Computed values

HSE06+D3(BJ) run on palladium nickel selenide Pd3NiSe8 [C2/m] finished: calculated bandgap = 0.0 eV
r2SCAN+SOC run on Zn2CdO3 [Cmc21] finished: enthalpy of mixing ΔH_mix from the P63mc end members ZnO and CdO = -1.221 meV atom⁻¹
r2SCAN run on neptunium selenide NpSe [Fm-3m] finished: volume = 25 Å3/atom
PBEsol run on Zn3BeS2Se2 [Cmm2], neutral beryllium-site vacancy (V_Be), 32-atom host supercell (remark: doubtful: the moment doesn't fit the electron count, so bands are partly filled on this k-mesh) finished: calculated widest gap in the density of states around EF = 2.106 eV, calculated gap between the highest occupied and lowest unoccupied levels = 0.000 eV
HSE06 run on Cu4Ge2Se5S [P1] finished: volume = 21 Å3/atom
r2SCAN run on NiF3 [R-3], (11-20) surface, 7.2 Å film finished: highest spin magnetic moment among all atomic sites = 0.946 μB
r2SCAN run on Rb2PdH2 [I4/mmm], (001) surface, 19.0 Å film finished: specific surface energy = 0.1 J m⁻²
vdW-DF run on ScCuGe [P-62m], (10-10) surface, 5.6 Å film finished: E_vac − EF = 2.9 eV
LDA run on RhCoCuAl3 intermetallic [Amm2], (010) surface plane, slab thickness = 4.1 Å finished: E_vac − EF = 4.8 eV
r2SCAN run on Mg6IrPd2 intermetallic [P-3m1], (10-10) surface plane, slab thickness = 7.9 Å finished: average nearest-neighbour interatomic distance = 2.629 Å, slab thickness between the outermost nuclei = 7.282 Å, minimum distance between any two atoms = 2.502 Å
HSE06 run on strontium oxide SrO [P6_3/mmc], (10-11) surface plane, slab thickness = 11.9 Å finished: calculated direct band gap = 3.098 eV [experiment: bulk SrO (NaCl structure, Fm-3m): smallest direct gap = 5.79 eV (2 K, at X)]
TM run on scandium zirconium selenide ScZrSe [P4/nmm] (remark: doubtful: it includes the strain energy of another functional's geometry) finished: formation energy from the elements = -1.1 eV atom⁻¹
HSE06 run on lanthanum cobalt palladium carbide La2CoPdC [P4/mmm], cadmium on the palladium site (Cd_Pd), 1 in every 6 substituted finished: density of states N(E) averaged over approximately EF ± 0.4 eV = 0.408 states/eV per atom
LDA (VWN) run on Ba2Ir4CuSb3 [P-4m2] finished: density of states N(E) averaged over approximately EF ± 0.4 eV = 0.626 states/eV per atom
r2SCAN+D3(BJ) run on TeS [P2_12_12_1], neutral sulfur-on-tellurium antisite defect (S_Te) (site 2 of 2), 32-atom host supercell finished: mean radial displacement of the defect's first coordination shell (positive outward) = -0.151 Å, greatest distance moved by any host atom = 0.185 Å
HSE12s run on Hf6GaBi2 intermetallic [P-62m], (10-10) surface plane, slab thickness = 6.6 Å finished: calculated bandgap = 0.0 eV
r2SCAN run on zirconium nitride Zr6N [C2/m], carbon on the nitrogen site (C_N), 1 in every 4 substituted finished: density of states N(E) averaged over approximately EF ± 0.4 eV = 0.835 states/eV per atom
HSE06 run on Zr4ZnGa intermetallic [P4/mcc], (101) surface plane, slab thickness = 6.1 Å finished: density of states N(E) averaged over approximately EF ± 0.2 eV = 0.835 states/eV per atom
HSE06 run on Sn3Si5Ge8 [Pm], B substituting for Si (site 3 of 5), 1 in 10 (remark: doubtful: it includes the strain energy of another functional's geometry) finished: ΔE_sub = 1.3 eV
LDA run on Ga7N2P2As3 [P1], sulfur on the nitrogen site (S_N) (site 2 of 2), 1 in every 4 substituted (remark: doubtful: it includes the strain energy of another functional's geometry) finished: ΔE_sub = -0.9 eV
PET-OMat-S+D3(BJ) (machine-learned potential) run on BiSbS2I2 [Pmn2_1] (remark: without LO-TO splitting) finished: ω_max(Γ) = 310 cm^-1
HSE06 run on Ti5WCo4 intermetallic [P4/mmm], (110) surface plane, slab thickness = 8.5 Å finished: calculated bandgap = 0.0 eV
MS1 run on lithium osmium hydride Li4OsH6 [R-3c], cobalt on the osmium site (Co_Os), 1 in every 4 substituted finished: net magnetic moment of the simulation cell (spin only) = 1 μB, highest spin magnetic moment among all atomic sites = 0.702 μB
HSE06 run on Ga3Al2Sb5 [C2], (100) surface, 9.7 Å film finished: calculated direct band gap = 1.114 eV [experiment: Al0.4Ga0.6Sb (alloy, F-43m): band gap = 1.16 eV (300 K, cast ingot, p-type 8.6e17 to 2.8e18 cm-3, optical)]